Within transition-state theory on r2SCAN+rVV10 (no better than guessing on published processes), the initial uptake of dimethylbis(methylcyclopentadienyl)hafnium with no inhibitor on bare W(110) versus amorphous Si₃N₄ with 4.3 NH₂ and 4.3 NH per nm² (10 Pa precursor partial pressure) (remark: this method missed its lab check on sticking probabilities; first steps on ideal surfaces, not a film's selectivity; one patch of a glass that a learned potential made; the slab has a lower form; this approach missed its lab check on selectivity; uptake on W(110) may be too high) is found to have a log10 of the uptake rate on W(110) over that on Si3N4 (150 °C) of 9.1, a log10 of the uptake rate on W(110) over that on Si3N4 (250 °C) of 8.7 and a log10 of the uptake rate on W(110) over that on Si3N4 (350 °C) of 8.4.